formula	system	theory	remark	Hf 4f7/2 chemical shift referenced to the substrate's own Hf 4f7/2 line [eV]
aminated monoclinic HfO2(001) (bridging NH2: 3.8 nm⁻², bridging OH: 3.8 nm⁻²)	surface Hf atom (bonded to 5 O and N, and to O of the adsorbate; 1.2 Å below the adsorbate-free surface's top heavy atom; one of 2 alike) beside reacted HCOOH (split into CHO2 (on Hf) and H (on N)), adsorbed at a surface density of 0.95 × 10¹⁴ per cm²	PBEsol ΔSCF on r2SCAN+rVV10 geometries	its lab check passed, but had no case like this; the surface is metastable, as it has a lower form; other products may be lower; less sure for a transition metal in a compound	-0.01